{"compound": "initially bare Au(111), after adsorbing 13.7 O per nm²", "system": "0.87 nm² cell", "method": "r²SCAN+rVV10", "remark": "a rebuilt layer, which a real surface needn't reach; from a provisional projection", "mean ICOHP of the intact back bonds to Au before the modification (lifted surface Au bonded to 4 O of the added atoms) [eV]": -0.74, "mean ICOHP of the intact back bonds to Au after the modification (lifted surface Au bonded to 4 O of the added atoms) [eV]": -0.09}